Relaxed structures from a DFT study of these cases:
- C on O's site with added H near the interface of amorphous HfO2 on amorphous InGaZnO4
- C on O's site near the interface of amorphous HfO2 on amorphous InGaZnO4

They can include metastable forms and reference structures, such as a clean host or a free molecule. Learned potentials proposed many of the starting structures, and made any amorphous part.

A periodic cell (CGa20HHf40In20O159Zn20, net moment 1 μB), relaxed in r2SCAN:
261
Lattice="11 0 0 0 11 0 0 0 26.3517" pbc="T T T"
O 7.932 1.145 0.053
H 9.443 5.259 0.094
O 6.039 8.402 0.105
In 1.708 9.301 0.232
O 4.343 5.705 0.435
O 5.209 0.08 0.475
Ga 0.827 4.334 0.701
O 3.414 8.255 0.662
C 10.177 5.398 0.894
Zn 5.196 2.021 1.007
In 9.673 2.023 0.975
O 0.111 7.806 1.121
O 7.621 9.801 1.487
Zn 6.95 7.472 1.578
O 7.109 5.407 1.726
In 4.833 9.55 1.814
O 0.716 10.211 1.839
In 1.867 0.991 1.913
In 9.653 9.49 1.92
O 0.656 2.764 1.95
Zn 7.261 0.603 2.052
O 1.828 5.315 2.058
O 3.615 2.138 2.211
In 3.612 6.578 2.207
O 6.542 2.367 2.43
Ga 8.899 5.508 2.41
O 8.682 7.498 2.464
Ga 0.637 6.723 2.556
O 9.268 0.743 2.658
O 9.142 3.609 2.825
O 5.329 7.731 2.787
O 3.184 10.42 2.826
Zn 2.93 3.754 2.932
Zn 6.145 4.174 2.927
O 1.97 7.82 3.112
O 5.836 10.815 3.405
O 4.477 4.872 3.497
Ga 1.59 9.593 3.599
Zn 4.229 0.913 3.711
In 0.065 3.818 3.808
O 10.46 5.94 3.761
Zn 8.051 2.408 3.926
O 10.357 9.273 3.977
O 1.213 0.58 4.083
O 7.669 5.951 4.531
In 10.182 0.371 4.62
O 1.961 3.952 4.615
In 9.107 7.617 4.603
In 5.77 7.167 4.748
Ga 6.806 10.365 4.867
O 3.643 6.817 4.968
O 6.695 3.265 5.083
O 7.259 8.639 5.063
O 8.139 0.685 5.23
O 10.25 2.575 5.245
O 3.715 1.693 5.394
O 2.055 9.42 5.456
In 3.615 4.806 5.567
Ga 7.241 4.803 5.909
In 2.002 0.611 6.097
Zn 5.373 2.152 6.115
Ga 2.989 8.004 6.159
O 5.627 5.622 6.324
O 5.955 0.088 6.351
O 9.895 7.535 6.544
O 10.954 10.738 6.515
O 4.74 8.467 6.738
Zn 0.387 8.799 6.801
Ga 10.641 3.046 6.974
Ga 7.715 0.98 7.099
O 8.324 4.889 7.402
O 1.811 7.428 7.433
O 0.062 4.763 7.464
Ga 4.858 10.136 7.494
O 0.994 1.908 7.641
O 3.269 4.481 7.591
Ga 9.747 6.091 7.621
O 6.443 2.244 7.726
Zn 5.554 6.968 7.739
O 3.125 10.724 7.724
O 9.176 2.166 7.777
Zn 1.732 5.604 8.12
O 8.445 10.592 8.07
In 10.385 0.393 8.456
O 7.201 7.254 8.695
In 7.792 3.463 8.934
O 0.582 9.543 8.854
O 5.74 10.402 9.063
Zn 2.028 2.261 9.184
Ga 4.196 4.522 9.273
O 4.506 6.429 9.263
In 7.555 9.179 9.261
Ga 2.365 9.989 9.272
O 10.253 6.677 9.353
Zn 5.497 1.384 9.453
O 3.933 2.664 9.562
O 6.092 4.465 10.017
O 3.64 8.892 9.995
O 2.396 5.384 10.119
Ga 10.888 8.338 10.089
O 2.16 0.455 10.31
O 7.173 1.952 10.284
O 10.086 0.935 10.423
Ga 3.15 7.132 10.543
O 9.022 3.965 10.586
In 6.325 6.58 10.561
O 9.261 9.04 10.61
Ga 9.628 5.688 10.795
O 1.339 2.744 10.961
O 1.393 7.9 11.073
O 6.481 8.755 11.092
Ga 4.918 9.832 11.098
O 5.069 0.659 11.323
In 8.301 0.631 11.361
Zn 0.647 0.609 11.568
In 3.397 1.825 11.587
Ga 1.705 4.399 11.648
O 8.176 6.425 11.629
Zn 6.749 3.321 11.707
O 0.002 5.206 11.91
O 4.539 6.736 11.881
O 3.498 3.904 12.143
In 9.862 3.21 12.435
In 8.571 8.437 12.558
O 0.269 9.936 12.55
O 4.219 9.399 12.773
O 7.928 2.154 12.883
Ga 4.46 5.218 12.888
Ga 1.056 8.318 12.96
O 8.041 10.486 13.022
O 6.184 4.517 13.139
O 10.778 1.546 13.201
O 2.647 0.998 13.332
O 2.012 6.682 13.437
O 10.387 7.474 13.352
Zn 5.511 8.238 13.472
O 1.183 3.907 13.588
Zn 7.759 5.776 13.702
O 7.207 7.609 13.847
O 9.389 4.585 13.972
Zn 10.285 10.702 13.954
Hf 0.222 5.713 14.118
Zn 3.287 10.306 14.154
Hf 1.436 2.113 14.461
Hf 7.419 0.956 14.611
O 4.258 5.51 14.715
O 1.847 8.849 14.727
O 5.652 2.247 15.056
Hf 2.986 7.129 15.258
O 4.706 8.212 15.311
Hf 5.669 4.225 15.39
O 8.969 10.866 15.373
O 0.676 0.307 15.501
O 8.432 2.346 15.697
O 7.345 5.188 15.658
O 6.09 10.823 15.716
O 2.886 2.612 15.839
O 1.644 5.649 15.815
O 0.096 2.787 15.922
O 10.191 6.007 15.896
O 3.352 10.726 16.054
Hf 9.188 4.255 16.179
Hf 4.528 1.256 16.518
Hf 10.002 1.148 16.551
Hf 1.31 9.733 16.706
Hf 5.843 9.032 16.759
O 7.514 8.027 16.91
O 2.398 7.851 17.125
O 10.8 8.257 17.105
O 5.384 4.277 17.324
Hf 0.59 6.41 17.423
Hf 1.768 3.349 17.469
O 10.885 4.334 17.64
O 10.492 10.6 17.799
O 8.303 4.608 17.942
O 5.087 7.405 17.896
O 5.865 1.475 18.026
Hf 6.745 6.104 18.127
Hf 9.038 8.745 18.116
O 9.324 1.97 18.267
O 3.477 2.273 18.254
O 2.253 10.264 18.343
O 2.111 5.143 18.537
O 5.103 9.926 18.502
O 7.957 10.392 18.524
O 1.032 1.981 18.654
Hf 3.547 8.501 18.997
Hf 5.225 3.217 19.144
O 8.111 7.185 19.189
Hf 9.821 3.762 19.279
O 10.584 6.147 19.292
Hf 9.681 0.407 19.617
Hf 6.316 0.25 19.722
Hf 2.57 0.842 19.673
O 5.834 5.296 19.679
O 1.669 7.779 19.676
O 9.977 8.958 19.951
O 6.854 2.53 20.162
Hf 1.373 5.768 20.344
O 4.574 1.276 20.364
O 8.638 4.779 20.511
O 0.525 0.165 20.601
O 4.267 7.598 20.639
O 3.009 9.93 20.604
O 9.723 2.184 20.704
O 0.412 4.042 20.709
O 4.163 3.826 20.777
O 8.109 0.171 20.89
Hf 9.249 6.687 20.893
Hf 0.793 9.122 21.02
O 2.281 1.992 21.376
O 5.984 9.924 21.417
Hf 4.665 5.72 21.562
Hf 7.539 3.569 21.733
O 0.151 7.026 21.722
Hf 0.386 2.235 21.846
O 7.914 7.833 21.858
O 2.543 5.922 21.956
Hf 4.187 9.232 22.243
Hf 4.134 2.34 22.316
O 6.492 5.22 22.264
Hf 7.895 9.786 22.369
O 2.082 8.685 22.584
O 10.068 9.547 22.557
O 4.044 0.235 22.84
O 8.911 5.608 22.84
O 6.179 2.453 22.882
O 5.059 7.386 23.075
O 8.806 2.818 23.152
O 4.138 4.286 23.203
O 0.6 0.826 23.436
Hf 1.541 6.949 23.408
O 0.481 3.406 23.487
Hf 7.203 6.749 23.549
O 8.507 0.142 23.991
O 7.167 8.831 24.074
Hf 9.743 4.373 24.224
O 3.267 2.127 24.305
Hf 10.387 10.438 24.349
Hf 7.372 2.017 24.54
O 0.049 6.052 24.499
O 3.966 9.275 24.503
O 6.12 0.377 24.595
O 2.927 6.333 24.697
Hf 4.132 0.247 24.871
O 5.858 5.855 24.885
O 0.622 8.665 24.863
Hf 1.209 2.035 24.997
Hf 3.959 4.344 25.171
O 8.418 6.611 25.213
O 8.119 3.79 25.348
Hf 4.557 7.419 25.313
Hf 10.138 7.373 25.737
O 5.521 3.106 25.789
O 10.652 3.219 25.848
Hf 7.249 10.047 25.769
O 10.869 0.718 25.936
O 9.294 9.303 25.867
O 2.202 3.686 26.009
O 2.411 0.376 26.133
Zn 6.743 4.805 26.278

A periodic cell (CGa20HHf40In20O159Zn20, charge +3), relaxed in r2SCAN:
261
Lattice="11 0 0 0 11 0 0 0 26.3517" pbc="T T T"
Zn 7.195 5.298 0.009
O 6.108 8.209 0.165
O 4.416 5.617 0.37
O 5.213 10.91 0.383
H 7.256 3.064 0.698
O 0.059 7.152 0.702
O 3.434 8.189 0.693
Ga 1.12 4.171 0.781
In 9.53 2.295 0.915
Zn 5.063 1.86 1.025
C 10.473 6.328 1.224
O 0.787 9.906 1.595
O 0.656 2.567 1.702
O 7.599 9.721 1.651
In 9.684 9.542 1.844
In 1.804 0.796 1.909
O 7.249 5.535 1.915
Zn 7.043 7.597 1.85
In 4.739 9.557 1.901
Zn 7.285 0.668 2.043
O 6.6 2.561 1.988
O 1.893 5.103 2.094
In 3.601 6.489 2.087
O 3.56 1.983 2.256
O 8.908 7.538 2.507
O 9.21 0.944 2.695
O 9.331 3.722 2.731
Zn 6.119 4.194 2.925
Ga 8.918 5.57 2.912
O 5.25 7.745 2.875
Zn 3.086 3.653 3.002
O 1.917 7.492 3.045
O 3.043 10.328 2.981
O 5.797 10.975 3.232
O 4.443 4.963 3.521
Ga 1.529 9.213 3.531
In 0.176 3.104 3.728
Zn 4.11 0.845 3.908
O 10.514 9.37 3.877
Zn 8.261 2.487 3.996
Ga 1.32 5.998 4.021
O 1.031 1.066 4.07
O 10.478 5.979 4.077
O 1.765 4.15 4.476
O 7.803 6.013 4.561
In 10.11 0.301 4.715
In 9.271 7.754 4.689
In 5.858 7.248 4.79
Ga 6.706 10.437 4.759
O 6.723 3.328 4.855
O 7.335 8.752 4.937
O 8.043 0.644 5.323
O 9.957 2.627 5.321
O 3.598 2.15 5.366
O 2.648 6.361 5.35
O 1.906 9.316 5.388
In 3.599 4.491 5.723
O 5.332 0.069 5.819
Ga 7.228 4.802 5.862
Zn 5.426 2.123 6.002
In 1.941 0.708 6.097
O 5.561 5.643 6.184
Ga 2.786 7.927 6.259
O 4.642 8.301 6.486
O 10.964 10.829 6.569
O 9.851 7.682 6.677
Ga 10.57 3.192 6.999
Zn 0.338 8.91 7.008
Ga 7.903 1.046 7.181
Ga 4.741 10.056 7.236
O 8.253 4.905 7.39
O 0.003 4.902 7.473
O 0.959 2.043 7.617
O 6.484 2.173 7.594
O 3.021 10.611 7.616
O 3.153 4.464 7.743
Ga 9.632 6.178 7.685
Zn 5.502 6.92 7.717
O 1.817 7.638 7.791
O 9.206 2.264 7.9
Zn 1.686 5.706 8.172
O 8.572 10.657 8.154
In 10.466 0.55 8.612
O 7.184 7.259 8.621
O 5.82 10.399 8.634
In 7.702 3.5 8.951
O 0.494 9.653 8.95
Zn 2.067 2.362 9.134
In 7.535 9.201 9.179
Ga 2.342 9.957 9.246
Zn 5.493 1.266 9.336
O 4.497 6.435 9.263
Ga 4.157 4.515 9.373
O 10.187 6.724 9.419
O 3.984 2.616 9.536
O 3.65 8.902 9.985
O 6.061 4.485 10.056
Ga 10.834 8.388 10.146
O 2.128 0.462 10.244
O 7.116 1.925 10.25
O 2.405 5.405 10.2
In 6.332 6.618 10.529
Ga 3.132 7.153 10.541
O 10.051 1.1 10.581
O 8.892 4.003 10.642
O 9.203 9.124 10.643
Ga 9.602 5.693 10.845
O 1.389 2.741 10.955
O 6.455 8.803 11.018
O 1.378 7.941 11.078
O 5.06 0.55 11.187
Ga 4.849 9.754 11.173
In 8.215 0.573 11.348
In 3.428 1.779 11.519
Zn 0.673 0.609 11.589
Zn 6.793 3.337 11.7
Ga 1.742 4.377 11.686
O 8.153 6.473 11.652
O 10.973 5.123 11.925
O 4.569 6.748 11.889
O 3.589 3.869 12.083
In 9.844 3.141 12.371
In 8.574 8.458 12.583
O 0.278 9.955 12.59
Ga 4.515 5.193 12.846
O 4.183 9.336 12.828
O 7.917 2.131 12.894
Ga 1.052 8.323 12.961
O 8.115 10.505 13.101
O 6.252 4.536 13.173
O 2.695 0.993 13.31
O 10.813 1.572 13.269
O 10.389 7.449 13.332
O 1.998 6.681 13.431
Zn 5.502 8.153 13.46
O 1.293 3.934 13.589
Zn 7.816 5.801 13.699
O 7.222 7.623 13.886
O 9.398 4.545 14.004
Zn 10.269 10.733 13.972
Hf 0.222 5.687 14.093
Zn 3.269 10.306 14.164
Hf 1.476 2.124 14.424
Hf 7.503 0.985 14.651
O 4.269 5.482 14.679
O 1.857 8.841 14.741
O 5.732 2.265 15.047
Hf 2.998 7.085 15.222
Hf 5.722 4.246 15.341
O 4.721 8.166 15.306
O 9.046 10.914 15.473
O 0.73 0.324 15.575
O 6.129 10.832 15.682
O 8.508 2.371 15.796
O 2.945 2.606 15.81
O 7.368 5.262 15.765
O 1.665 5.61 15.82
O 0.183 2.821 15.931
O 10.223 6.025 15.903
O 3.413 10.696 16.08
Hf 9.217 4.281 16.198
Hf 4.563 1.27 16.456
Hf 10.103 1.188 16.648
Hf 5.86 9.054 16.674
Hf 1.357 9.708 16.676
O 7.562 8.101 16.886
O 2.45 7.815 17.1
O 10.842 8.27 17.131
O 5.401 4.272 17.279
Hf 1.794 3.349 17.403
Hf 0.625 6.404 17.401
O 10.884 4.328 17.675
O 5.144 7.396 17.87
O 10.466 10.596 17.908
O 5.906 1.452 17.98
O 8.328 4.622 18.029
Hf 6.813 6.129 18.027
Hf 9.075 8.794 18.087
O 3.532 2.278 18.211
O 9.424 2.017 18.424
O 2.253 10.181 18.37
O 1.108 1.876 18.511
O 2.14 5.131 18.508
O 5.142 9.906 18.474
O 7.992 10.426 18.591
Hf 3.652 8.443 18.931
Hf 5.302 3.198 19.036
O 8.16 7.209 19.134
Hf 9.784 3.894 19.344
O 10.598 6.121 19.324
Hf 2.611 0.853 19.553
O 5.888 5.282 19.605
O 1.771 7.711 19.59
Hf 6.329 0.217 19.677
Hf 9.636 0.43 19.691
O 10.028 8.886 20.036
O 6.911 2.495 20.111
O 4.6 1.25 20.306
Hf 1.386 5.708 20.287
O 0.504 3.946 20.645
O 3.027 9.901 20.574
O 0.451 0.181 20.664
O 4.188 3.791 20.654
O 4.34 7.569 20.651
O 8.771 4.891 20.793
Hf 0.996 9.071 20.846
Hf 9.261 6.968 20.895
O 8.111 0.08 20.985
O 9.561 2.292 20.972
O 2.316 1.949 21.28
Hf 4.754 5.608 21.368
O 5.899 9.98 21.389
Hf 7.652 3.418 21.717
O 0.293 7.104 21.658
Hf 0.429 2.217 21.806
O 7.669 7.967 21.77
O 2.642 5.836 21.858
Hf 4.181 2.286 22.174
O 6.584 5.163 22.183
Hf 4.172 9.238 22.211
O 2.145 8.688 22.542
Hf 7.628 9.897 22.524
O 4.071 0.19 22.829
O 6.237 2.267 22.797
O 9.108 6.299 22.967
O 9.739 9.256 23.03
O 4.293 4.237 23.097
O 5.183 7.574 23.221
Hf 1.731 6.905 23.283
O 0.674 0.844 23.405
Hf 7.099 6.687 23.423
O 0.392 3.427 23.5
O 8.499 3.355 23.641
O 8.608 0.491 23.748
O 3.18 2.11 24.058
Hf 9.89 4.709 24.332
O 7.623 8.543 24.309
O 6.27 10.92 24.349
O 0.184 6.297 24.408
Hf 10.329 10.758 24.409
Hf 9.746 7.845 24.536
Hf 7.254 1.914 24.618
O 3.077 6.245 24.6
O 3.8 9.305 24.69
Hf 4.229 0.356 24.82
O 0.555 8.94 24.777
Hf 1.329 2.154 24.905
O 5.944 5.703 24.869
Hf 4.167 4.285 25.057
O 8.647 6.159 25.323
Hf 4.59 7.383 25.371
O 5.305 2.461 25.48
O 10.729 1.178 25.836
O 2.364 3.67 25.895
O 9.324 9.416 25.945
Hf 7.211 9.875 25.929
O 2.411 0.504 26.035
O 10.61 3.969 26.079
O 7.815 3.363 26.233
In 1.967 9.368 26.183
O 7.873 0.849 26.346

A periodic cell (CGa20HHf40In20O159Zn20, charge +4, net moment 1 μB), relaxed in r2SCAN:
261
Lattice="11 0 0 0 11 0 0 0 26.3517" pbc="T T T"
O 7.806 0.955 0.042
O 6.027 8.282 0.122
O 5.292 10.943 0.409
O 4.343 5.6 0.455
O 10.328 7.803 0.581
O 3.366 8.079 0.743
In 9.467 2.341 0.863
Ga 1.227 4.14 0.874
H 10.03 5.816 0.937
Zn 5.287 1.905 1.001
C 9.995 6.831 1.365
Zn 6.976 7.437 1.609
O 7.7 9.531 1.603
In 9.791 9.805 1.637
O 0.865 10.061 1.591
In 1.905 0.92 1.79
In 4.805 9.408 1.763
O 7.015 5.342 1.891
Zn 7.319 0.47 2.036
O 0.785 2.703 2.022
O 1.666 5.335 2.14
O 3.712 1.984 2.21
O 8.922 7.058 2.201
In 3.592 6.394 2.265
O 6.666 2.318 2.367
O 9.316 0.816 2.513
O 9.222 3.636 2.765
Ga 0.562 6.643 2.834
O 5.353 7.62 2.788
O 3.214 10.32 2.76
Zn 5.948 3.992 2.935
Ga 8.535 5.322 3.005
O 1.864 7.794 3.064
O 5.899 10.7 3.312
Ga 1.614 9.574 3.511
Zn 3.113 3.151 3.559
O 4.34 4.724 3.567
Zn 4.282 0.676 3.694
In 0.151 3.737 3.814
O 10.289 9.241 3.754
Zn 8.086 2.363 3.901
O 1.205 0.506 3.956
O 10.38 5.824 3.98
In 10.192 0.338 4.557
O 7.763 6.007 4.578
In 9.204 7.717 4.737
O 1.926 3.924 4.818
In 5.72 7.296 4.805
Ga 6.854 10.371 4.825
O 3.595 6.87 4.869
O 6.706 3.34 4.968
O 7.328 8.643 4.979
O 8.159 0.695 5.16
O 3.706 1.712 5.219
O 10.234 2.53 5.201
O 2.098 9.447 5.362
In 3.569 4.951 5.665
Ga 7.209 4.808 5.945
Zn 5.364 2.151 6.048
In 1.991 0.573 6.054
Ga 2.988 8.05 6.122
O 5.917 0.112 6.232
O 5.637 5.719 6.272
O 10.962 10.694 6.442
O 9.914 7.565 6.639
O 4.784 8.467 6.643
Ga 10.665 3.038 6.943
Zn 0.427 8.791 6.909
Ga 7.739 1.005 7.076
O 8.309 4.897 7.401
O 1.842 7.406 7.376
Ga 4.883 10.147 7.439
O 0.06 4.753 7.462
O 1.013 1.879 7.587
O 6.464 2.285 7.623
O 3.28 4.516 7.632
O 9.192 2.171 7.744
Ga 9.747 6.074 7.67
O 3.13 10.68 7.656
Zn 5.557 7.001 7.786
O 8.464 10.566 7.957
Zn 1.712 5.606 8.195
In 10.388 0.381 8.423
O 7.221 7.282 8.688
O 0.604 9.54 8.836
In 7.804 3.458 8.943
O 5.785 10.443 8.968
Zn 2.019 2.26 9.17
Ga 4.205 4.53 9.333
O 4.521 6.438 9.284
In 7.574 9.217 9.253
Ga 2.394 10.004 9.265
O 10.291 6.668 9.375
Zn 5.489 1.386 9.451
O 3.94 2.664 9.537
O 6.108 4.475 10.032
O 3.677 8.905 9.964
O 2.397 5.415 10.138
Ga 10.901 8.354 10.11
O 2.151 0.47 10.279
O 7.177 1.939 10.251
O 10.094 0.926 10.381
O 8.989 3.984 10.618
In 6.351 6.608 10.574
Ga 3.167 7.159 10.573
O 9.273 9.06 10.595
Ga 9.626 5.702 10.823
O 1.361 2.757 10.949
O 1.418 7.946 11.08
O 6.491 8.801 11.077
Ga 4.91 9.834 11.124
O 5.053 0.654 11.293
In 8.326 0.664 11.373
Zn 0.637 0.614 11.559
In 3.393 1.836 11.581
O 8.187 6.466 11.645
Zn 6.79 3.37 11.703
Ga 1.71 4.405 11.666
O 10.992 5.199 11.934
O 4.566 6.755 11.894
O 3.53 3.926 12.105
In 9.852 3.25 12.483
In 8.597 8.473 12.566
O 0.26 9.959 12.573
O 4.195 9.383 12.773
O 7.924 2.186 12.888
Ga 4.487 5.223 12.888
Ga 1.059 8.344 12.974
O 8.12 10.529 13.052
O 10.766 1.562 13.194
O 6.229 4.565 13.167
O 2.642 1.012 13.33
O 2.014 6.695 13.438
O 10.396 7.483 13.356
Zn 5.513 8.233 13.456
O 1.194 3.92 13.595
Zn 7.787 5.841 13.756
O 7.226 7.665 13.866
O 9.379 4.615 14.031
Zn 10.249 10.731 13.97
Hf 0.23 5.732 14.132
Zn 3.277 10.318 14.137
Hf 1.416 2.115 14.457
Hf 7.443 1.002 14.637
O 4.263 5.502 14.715
O 1.852 8.861 14.737
O 5.67 2.276 15.041
Hf 3.003 7.124 15.245
O 4.726 8.205 15.301
Hf 5.71 4.255 15.371
O 8.974 10.919 15.442
O 0.659 0.332 15.55
O 6.09 10.844 15.684
O 8.433 2.395 15.765
O 2.869 2.612 15.829
O 7.354 5.274 15.772
O 1.649 5.661 15.827
O 0.097 2.819 15.947
O 10.202 6.044 15.929
O 3.355 10.725 16.05
Hf 9.206 4.289 16.228
Hf 4.513 1.279 16.465
Hf 10.011 1.184 16.63
Hf 5.871 9.06 16.7
Hf 1.345 9.747 16.688
O 7.566 8.104 16.921
O 2.442 7.861 17.115
O 10.831 8.3 17.153
O 5.369 4.266 17.296
Hf 1.759 3.362 17.449
Hf 0.605 6.435 17.425
O 10.879 4.359 17.682
O 5.126 7.405 17.877
O 10.467 10.632 17.905
O 5.854 1.452 17.986
O 8.32 4.648 18.04
Hf 6.804 6.147 18.086
Hf 9.07 8.807 18.141
O 3.482 2.28 18.229
O 9.377 2.054 18.377
O 2.267 10.248 18.358
O 2.123 5.15 18.529
O 5.138 9.909 18.486
O 1.053 1.963 18.636
O 7.989 10.456 18.59
Hf 3.627 8.476 18.934
Hf 5.256 3.193 19.048
O 8.123 7.237 19.191
O 10.581 6.151 19.333
Hf 9.796 3.912 19.354
Hf 2.556 0.873 19.619
O 5.885 5.267 19.647
O 1.74 7.754 19.609
Hf 6.323 0.243 19.69
Hf 9.654 0.487 19.69
O 6.874 2.463 20.1
O 10.011 8.892 20.07
O 4.556 1.254 20.333
Hf 1.375 5.765 20.31
O 2.99 9.902 20.592
O 0.464 0.175 20.673
O 4.177 3.801 20.687
O 0.47 4.03 20.719
O 4.32 7.587 20.662
O 8.737 4.926 20.762
O 9.6 2.299 20.891
Hf 0.963 9.083 20.91
O 8.125 0.091 20.981
Hf 9.23 6.972 20.957
O 2.279 2.005 21.35
Hf 4.707 5.626 21.418
O 5.893 10.004 21.412
Hf 7.561 3.522 21.662
O 0.253 7.104 21.694
O 7.654 7.984 21.831
Hf 0.392 2.321 21.861
O 2.603 5.868 21.902
Hf 4.162 2.299 22.201
O 6.54 5.227 22.231
Hf 4.156 9.209 22.195
Hf 7.642 9.922 22.519
O 2.138 8.654 22.586
O 6.212 2.333 22.822
O 4.016 0.165 22.855
O 9.058 6.282 23.042
O 4.25 4.257 23.112
O 9.761 9.268 23.063
Hf 1.623 6.886 23.347
O 5.135 7.58 23.273
O 0.748 0.902 23.412
O 8.583 3.342 23.389
Hf 7.085 6.723 23.511
O 0.365 3.466 23.607
O 8.638 0.561 23.722
O 3.301 2.15 24.162
O 7.624 8.592 24.348
Hf 10.361 10.78 24.343
O 6.273 10.979 24.332
Hf 7.345 2.004 24.55
Hf 9.717 4.654 24.517
O 0.081 6.287 24.525
O 2.99 6.212 24.639
Hf 9.727 7.861 24.691
Hf 4.236 0.305 24.824
O 0.564 8.966 24.796
O 3.768 9.306 24.798
Hf 1.349 2.184 24.909
O 5.869 5.689 24.921
Hf 4.169 4.242 25.081
O 8.484 6.219 25.38
Hf 4.491 7.316 25.409
O 5.498 2.683 25.584
O 8.259 3.495 25.814
O 9.293 9.741 25.827
O 10.798 1.233 25.881
Hf 7.202 9.952 25.886
O 2.445 0.506 26.044
O 2.44 3.574 26.033
In 1.968 9.352 26.219
O 10.694 4.027 26.254
Zn 7.098 5.01 26.323
